Computed values

| Compound | Case | Method | Remark | Valence band edge of the top half of the slab, referenced to the vacuum level [eV] | Conduction band edge of the slab's upper half on the absolute (vacuum) scale [eV] |
|---|---|---|---|---|---|
| reconstructed hydroxylated tetragonal SrTiO<sub>3</sub>(001), SrO-terminated, with OH bridging two Sr and lattice OH, after replacing 3.3 OH per nm² by F | 1.21 nm² surface cell | r2SCAN+rVV10 | - | -6.11 | -3.54 |
| initially bare GaAs(110), after adsorbing 17.7 F per nm² | 1.35 nm² cell | HSE06//r2SCAN+rVV10 | a rebuilt layer, which a real surface needn't reach; r2SCAN+rVV10 missed its lab check on level shifts | -6.85 | -4.88 |
| HCl-covered rutile GeO<sub>2</sub>(110) (8.4 HCl/nm², initially bare) | 1.07 nm² surface cell | r2SCAN+rVV10 | sensitive to the slab's thickness | -7.10 | -5.47 |
| Si(100) 2×1 with both atoms of every dimer bearing one H, after 3.4 HF per nm² have adsorbed | 1.18 nm² surface cell | r2SCAN+rVV10 | a rebuilt layer, which a real surface needn't reach; this method missed its lab check on level shifts | -5.82 | -4.23 |